Computed values

| Crystal | Space group | Case | Theory | Remark | Result |
|---|---|---|---|---|---|
| SiH$_8$ | No. 119 | at 2 gigapascals | GLLB-SC | - | orientationally averaged effective hole mass (harmonic average) 2.251 m₀ |
| PbMgSeTe | No. 31 | - | PBEsol | - | atomic volume 29 Å³ per atom |
| intermetallic W$_2$MoCo$_3$ | No. 25 | at 3 gigapascals | r2SCAN | - | maximum first-shell Mo–neighbour separation r$_{max}$ 2.917 Å; relative change in volume ΔV/V$_0$ -1.027 % |
| KHTeO$_3$ | No. 2 | - | MACE-MPA-0 (machine-learned potential) | - | atomic volume 18 Å³ per atom |
| Sr$_2$Ca$_2$SiGe | No. 74 | +3% (001) biaxial strain, out-of-plane dimension fixed | HSE06 | - | average nearest-neighbor distance 3.112 Å; minimum distance from Ge to its nearest neighbors 3.094 Å; maximum first-shell Ge–neighbour separation r$_{max}$ 3.170 Å |
| Sc$_8$AlInBi$_2$N$_4$ | No. 44 | - | PBEsol | - | atomic volume 17 Å³ per atom |
| Sr2Ag2NiO2Se2 | I4/mmm | - | HSE06 | doubtful: it includes the strain energy of another functional's geometry | ΔE$_f$ -1.5 eV per atom |
| C$_4$Si | No. 160 | +1.2% axial strain in the [0001] direction | PBEsol | - | atomic volume 8 Å³ per atom |
| MgB$_4$ (magnesium boride) | No. 62 | - | MS-PBEl | - | CBM effective mass 0.45 m₀ |
| fluorite-type TiH$_2$ | - | +2% axial strain in the [110] direction | LAK | - | density of electronic states g(E) within roughly 0.2 eV on either side of the Fermi level 0.348 states/eV per atom; E$_{strain}$ -4.477 meV atom⁻¹; uniaxial stress (tension positive) -1.354 GPa |
| Ru3RhCo6 | P3m1 | +3% uniaxial strain along [1-100] | HSE06 | doubtful | density of electronic states g(E) within roughly 0.2 eV on either side of the Fermi level 0.431 states/eV per atom |
| VTaNbN$_3$ (vanadium tantalum niobium nitride) | No. 156 | - | PBEsol | - | density of electronic states g(E) within roughly 0.2 eV on either side of the Fermi level 0.581 states/eV per atom |
| K$_2$HfHF$_5$ | No. 38 | at 16 gigapascals | rSCAN | - | median optical transition energy E$_{med}$ 13.43 eV |
| wurtzite GaSb | - | - | PET-OMAD-S (machine-learned potential) | - | atomic volume 28 Å³ per atom |
| intermetallic TaPt$_4$Ni$_4$ | No. 139 | - | TM | - | density of electronic states g(E) within roughly 0.2 eV on either side of the Fermi level 0.992 states/eV per atom; spin polarization around the Fermi energy -44.32 %; maximum local spin moment 0.381 Bohr magnetons |
| PtNi$_3$S$_6$ (platinum nickel sulfide) | No. 146 | - | r2SCAN+rVV10 | - | density of electronic states g(E) within roughly 0.4 eV on either side of the Fermi level 0.557 states/eV per atom |